Calculated properties

Calculations on a neutral Ge interstitial in SnGe3Si6 in I-4m2 (30-atom cell, from the pure elements) with PET-MAD-S 1.6 (machine-learned potential) yield a defect formation enthalpy ΔHf of 3.48 eV.